DFT results

- Cd2Sn2S3Se [R3m]: DFT-PBEsol elastic modulus C44 35.38 GPa, polycrystalline Poisson's ratio ν (Hill average) 0.320, longitudinal wave speed cL in a polycrystal 4.252 km/s, transverse acoustic velocity vT in polycrystalline form 2.189 km/s, elastic-constant Debye temperature TD 259.4 K
- Ta4Rh4Ga2BiSb [I-4]: PET-MAD-S 1.6 (machine-learned potential) elastic modulus C44 81.07 GPa, polycrystalline Poisson's ratio ν (Hill average) 0.314, longitudinal wave speed cL in a polycrystal 4.809 km/s, transverse acoustic velocity vT in polycrystalline form 2.506 km/s, elastic-constant Debye temperature TD 314.3 K